## the gas-phase reaction BiH → Bi + H
ωB97M-V//PBE0-D3(BJ) results
remark: not checked against measurements; spin-orbit coupling is treated only roughly
bond dissociation enthalpy at 298 K: 212.1 kJ/mol
Gibbs energy of reaction at 298 K and 1 bar: 186 kJ/mol
Gibbs energy of reaction at 500 K and 1 bar: 168 kJ/mol
Gibbs energy of reaction at 700 K and 1 bar: 149 kJ/mol

## gaseous NbMe, name: methylniobium
CCSD(T)//ωB97X-D3(BJ) results
remark: not checked against measurements
vertical ionization energy: 6.83 eV
adiabatic ionization energy: 6.69 eV
vertical electron affinity: 0.79 eV

## pristine p(2×2)-reconstructed Si(100) with buckled dimers, O atom (bonded to C, and to Si of the surface; O-C 1.31 Å, O-surface Si 1.83 Å) of intact adsorbed Mo(CO)6, adsorbate coverage of 0.85 per nm²
PBEsol ΔSCF on r²SCAN+rVV10 geometries results
remark: not checked against measurements; at best metastable, as a reacted form is lower; less sure, as electrons probably drifted into a level that the hole pulls down
core-level O 1s binding-energy shift (relative to O bonded to C in gaseous hexacarbonylmolybdenum): -2.52 eV

## Ni substituting for Hf in free-standing monolayer 1T-HfS₂
r²SCAN+rVV10 results
remark: such values missed their lab check
transition level above valence band (0/-1): 0.78 eV
transition level below conduction band (0/-1): 0.84 eV
transition level relative to the vacuum level (0/-1): -5.93 eV
transition level above valence band (-1/-2): 1.25 eV
transition level below conduction band (-1/-2): 0.38 eV
transition level relative to the vacuum level (-1/-2): -5.46 eV

## gaseous AlPhCl⁻, singlet, anion of: chloro(phenyl)aluminium
ωB97X-D3(BJ) results
Hirshfeld charge on the Al atom: -0.11 e
Hirshfeld charge on the phenyl ligand: -0.49 e
Hirshfeld charge on the Cl atom: -0.40 e

## the gas-phase dissociative electron attachment e⁻ + ZnCl2 → ZnCl + Cl⁻
PBE0-D3(BJ)//ωB97X-D3(BJ) results
remark: not checked against measurements
thermochemical threshold energy at 0 K: 0.80 eV

## clean (0001) face of Al₂O₃ in the alpha phase, N atom (bonded to C and W) of intact adsorbed W(NtBu)2(NMe2)2, adsorbate coverage of 0.73 per nm²
PBEsol ΔSCF on r²SCAN+rVV10 geometries results
remark: its lab check passed, but had no case like this; less sure, as electrons probably drifted into a level that the hole pulls down
core-level N 1s binding energy (from the vacuum level of the adsorbate-free surface, calibrated to one measured line): 403.54 eV

## isolated neutral F–Ti atom pair, lowest electronic state identified
scalar-relativistic r²SCAN results
highest occupied orbital energy (0.125 Å apart): -3.29 eV
highest occupied orbital energy (0.15 Å apart): -3.08 eV
highest occupied orbital energy (0.2 Å apart): -2.86 eV
highest occupied orbital energy (0.25 Å apart): -2.67 eV
highest occupied orbital energy (0.3 Å apart): -3.07 eV
highest occupied orbital energy (0.35 Å apart): -3.41 eV

## NiCl2(10-14) with one added NiCl2 unit, reaction Ni(NH3)* + 2 Cl* → NiCl2(NH3)(g) at the added Ni atom (originally bonded to 4 Cl), 1.44 nm² cell
RPBE//r²SCAN+rVV10 results
remark: not checked against measurements
desorption energy of the etch product: 0.35 eV

## Mo₆SbS₈ (R3̄), r²SCAN geometry
r²SCAN + SOC + Boltzmann transport with a constant relaxation time results
remark: the same calculation in r2SCAN missed its lab check on Hall coefficients for a constant mean free path; a component's sign depends on the scattering that is assumed; so anisotropic that a polycrystal's value can lie far from the mean
ordinary weak-field Hall coefficient at 295 K (negative if electron-like) (field along a): -1.31 ×10⁻¹⁰ m³/C
ordinary weak-field Hall coefficient at 295 K (negative if electron-like) (field along c): -2.65 ×10⁻¹⁰ m³/C
ordinary weak-field Hall coefficient at 295 K (negative if electron-like) (averaged over directions): -1.75 ×10⁻¹⁰ m³/C

## the gas-phase protolysis HfF4 + HCOOH → Hf(HCOO)F3 + HF
ωB97X-D3(BJ) results
activation entropy at 298 K and 1 bar (from separated reactants, singlet path): -158.8 J/(mol K)
zero-point contribution to the activation enthalpy (from separated reactants, singlet path): 0.4 kJ/mol

## substitutional nitrogen impurity (N_O) in an amorphous oxide of Ga and Zn in the atomic ratio 1:5, O site, d(O–Ga) = 1.82, 1.84 Å and d(O–Zn) = 1.98 Å in the pristine structure, E_F = E_CBM, chemical potentials from ½N₂ and ½O₂
HSE06 results
remark: a learned potential made the glass; not checked against measurements, and a related check on crystals missed; one site in one model
formation energy (charge +1): 7.09 eV
formation energy (charge -1): 3.48 eV

## cubic AlP, substitutional As on the P site (As_{P}), with 1 × 10²⁰ cm⁻³ of charge-neutral defects
r²SCAN + T-matrix and Boltzmann transport results
remark: this method missed its lab check
mean phonon-defect scattering rate from the force-constant change alone (1 THz): 0.00095 ns⁻¹
mean phonon-defect scattering rate from the force-constant change alone (1.5 THz): 0.0059 ns⁻¹
mean phonon-defect scattering rate from the force-constant change alone (2 THz): 0.026 ns⁻¹
mean phonon-defect scattering rate from the force-constant change alone (3 THz): 0.30 ns⁻¹
mean phonon-defect scattering rate from the force-constant change alone (4 THz): 2.5 ns⁻¹
mean phonon-defect scattering rate from the force-constant change alone (6 THz): 4.1 ns⁻¹

## AlCl3 adsorbed on α-cristobalite SiO2(101) with 4.9 F per nm², coverage 0.61 per nm², intact
rev-vdW-DF2//r²SCAN+rVV10 results
remark: not checked against measurements; counts from the monomer, though the vapour can be largely dimers
adsorption energy (negative if bound): -0.55 eV

## Al5W (P6322), interstitial Cl
RPBE + defect scattering theory results
remark: not checked against measurements; only the initial slope, as a whole at.% may add far less
residual resistivity in the dilute limit (averaged over directions): 21.0 μΩ cm per at.%

## Ir(111), with a quarter layer of O in fcc hollows (2×2), O atom (bonded to H, and to Ir of the surface) of intact adsorbed OH, coverage 0.98 per nm²
r²SCAN on r²SCAN+rVV10 geometries results
Bader charge of O (ground state): -1.00 e
Bader charge of O (with the core hole, counting its charge): -0.73 e
adsorbate's gain of Bader electrons with the core hole (which overstates the charge transfer): 0.55

## Na adatom on free-standing monolayer black phosphorus
HSE06 results
most stable charge with Fermi level in mid gap: 1 e
highest stable charge: 1 e
lowest stable charge: 0.00 e

## adsorbed B2 on Si-terminated NbSi₂(101̄2)
RPBE//rev-vdW-DF2 results
remark: the same calculation in rev-vdW-DF2 missed its lab check
formation energy (against BH3(g) and H2(g)): -1.15 eV

## dissociation of adsorbed H₂ into 2 H adatoms on Ru(101̄5) with C₂H₅ preadsorbed at 5.9 nm⁻², surface cell area 1.35 nm²
harmonic transition-state theory on RPBE//rev-vdW-DF2 results
remark: the barrier may be too high, as the path starts above the reactants' lowest state; counts from the reactant's rearranged layer; the top may be too high, as its layer is in a higher form than the reactant's; the search may have missed a lower arrangement of the layer
log10 of the reaction probability per collision from the gas (300 °C, if the layer doesn't block it): -8.7

## ZrN (Fm3̄m), Zr lattice sites left vacant at random, mean over directions with stationary atoms, defect-to-lattice-site ratio 12.0:100, or 24% of the zirconium positions
r²SCAN + Kubo-Greenwood on PBEsol geometries results
remark: not checked against measurements; over 15% unsure, as the sampled cells differ; the cells have too few levels near the Fermi level for a sure extrapolation; the true value may be far higher, owing to localization; it may even be an insulator
residual resistivity: 1680 μΩ cm
residual resistivity per defect concentration: 140 μΩ cm per % of sites

## bare TiN(100), reaction [C4H9S]* + MoCl5 → Cl* + [C4H9S]MoCl4 at a full inhibitor layer of butanethiol (bound by BuSH → C4H9S* + ½ H2; 5.6 per nm²), less one molecule per cell,, 1.78 nm² cell, gas at 10 Pa
transition-state theory on optB88-vdW//r²SCAN+rVV10 results
remark: not checked against measurements; from a constrained structure, not a true saddle; the adsorbed precursor is ionized, so this holds only at about one per cell; the reference layer relaxed to a lower form; the top may be a constrained point on the way into the layer; with estimated vibrations
Arrhenius activation energy of the reaction from the adsorbed state (400 °C): 0.82 eV
log10 of the rate constant of the reaction from the adsorbed state in s⁻¹ (400 °C): 6.0

## a-InGaZnO₄ obtained at a quenching rate of 3 K ps⁻¹, O atom (bonded to 1 In, 1 Ga and 2 Zn; 3.06 Å from the defect) at interstitial H (charge +1; as a hydroxyl; nearest metals In at 2.6 Å, Zn at 2.6 Å, In at 2.6 Å, Ga at 2.7 Å and Zn at 2.9 Å)
HSE06 on r²SCAN geometries results
remark: such values missed their lab check; a learned potential made the glass; includes a lasting rearrangement of the glass
quadrupole coupling C_Q of ¹⁷O: 3.19 MHz

## H interstitial near the amorphous Al₂O₃/amorphous InGaZnO₄ interface, host a-InGaZnO₄, depth from interface 2: 2.2 Å, bonded neighbors: 1 O at q = +1, 1 In at q = -1
r2SCAN results
remark: one site in one model; shallow levels aren't counted
stable charge across the gap of amorphous InGaZnO4: 1 e

## CH₂CNC adsorbed on the Co/Si termination of CoSi(100)
RPBE//rev-vdW-DF2 results
remark: the same calculation in rev-vdW-DF2 missed its lab check
formation energy (against CH4(g), NH3(g) and H2(g)): 5.46 eV

## reaction Co(tmeda)* → Co* + tmeda* on Co(0001), tmeda: tetramethylethylenediamine
harmonic transition-state theory on rev-vdW-DF2 results
remark: this method missed its lab check on barriers
log10 of the forward rate constant in s⁻¹ (200 °C): -2.1
log10 of the forward rate constant in s⁻¹ (300 °C): 0.5
log10 of the forward rate constant in s⁻¹ (400 °C): 2.4
log10 of the backward rate constant in s⁻¹ (300 °C, per site at unit coverages): 8.1

## gaseous MoMeCl⁻, sextet, anion of: chloro(methyl)molybdenum
r²SCAN-D4//ωB97X-D3(BJ) results
electronic energy of the quartet relative to the sextet: 0.77 eV

## β-Ga₂O₃ (C2/m), vacancy–H defect pair (V_{O}–Hᵢ), O site, CN = 3 (Ga), d_avg = 1.91 Å, M = 1 μB (q = +2), 0 μB (q = +1), metastable at q = +1
HISS results
remark: one charge is never the lowest (negative U); the pair isn't bound at some charges
mass-weighted displacement ΔQ between the charge states (+2/+1): 3.78 amu^½ Å
largest displacement of an atom between the charge states (+2/+1): 0.33 Å

## Nb,N-codoped polar orthorhombic HfO₂ (Pca2₁) with Nb on 6.25% of cation sites and N on 3.12% of anion sites, relaxed lattice parameters and positions (zero stress), one Hf₃₀Nb₂O₆₂N₂ SQS, no configurational averaging
PBEsol results
remark: not checked against measurements
Hill bulk modulus: 218 GPa
Hill shear modulus: 112 GPa

## 4H-SiC (P6₃mc), Mo interstitial defect (Moᵢ), 4H stacking, 1 × 10²⁰ uncharged defects per cubic centimetre
r²SCAN + T-matrix and Boltzmann transport results
remark: this method missed its lab check
mean phonon-defect scattering rate (2 THz): 1.1 ns⁻¹
mean phonon-defect scattering rate (3 THz): 7.0 ns⁻¹
mean phonon-defect scattering rate (4 THz): 30 ns⁻¹
mean phonon-defect scattering rate (6 THz): 260 ns⁻¹
mean phonon-defect scattering rate (8 THz): 220 ns⁻¹
mean phonon-defect scattering rate (12 THz): 190 ns⁻¹

## amorphous Si3N4 with 4.3 NH2 and 4.3 NH per nm², reaction [C11H19O2]* + Ru(tmm)(CO)3 → [C11H19O2]Ru(tmm)(CO)2* + CO (Ru(tmm)(CO)3 = tricarbonyl(trimethylenemethane)ruthenium) at a full inhibitor layer of 2,2,6,6-tetramethyl-3,5-heptanedione (enol) (bound by Hthd + NH2* → C11H19O2* + NH3; 1.7 per nm²), 1.16 nm² cell, gas at 10 Pa
transition-state theory on optB88-vdW//r²SCAN+rVV10 results
remark: not checked against measurements; an unconfirmed saddle; its edge-sharing tetrahedra may be unusually reactive; one patch of a glass that a learned potential made; the slab has a lower form; with estimated vibrations
log10 of the net rate per site in s⁻¹, ignoring competing reactions (150 °C): -22.9
log10 of the net rate per site in s⁻¹, ignoring competing reactions (250 °C): -18.6
log10 of the net rate per site in s⁻¹, ignoring competing reactions (350 °C): -15.6

## ZrF₄(1̄11) in the β phase, reaction ZrBr* + F* + SiBr4(g) → ZrBr2* + SiFBr3(g) at a top Zr atom (originally bonded to 6 F), 1.80 nm² surface cell
HSE06-D3(BJ)//r²SCAN+rVV10 results
remark: not checked against measurements; a state may be metastable
reaction energy of the ligand's uptake: -0.03 eV

## bixbyite In₂O₃, substitutional Br on the O site (Br_{O}), lowest-energy configuration for each charge state
HSE06 results
remark: the supercell may bias an open shell's anisotropy; not checked against measurements
slope of the formation energy with tensile biaxial strain in the (001) plane (charge +2, Fermi level at the valence band top, minimum over orientations): -245 meV/%
slope of the formation energy with tensile biaxial strain in the (001) plane (charge +2, Fermi level at the valence band top, maximum over orientations): -99 meV/%
slope of the formation energy with tensile strain under uniaxial stress along [110] (charge +2, Fermi level at the valence band top, minimum over orientations): -121 meV/%
slope of the formation energy with tensile strain under uniaxial stress along [110] (charge +2, Fermi level at the valence band top, maximum over orientations): -26 meV/%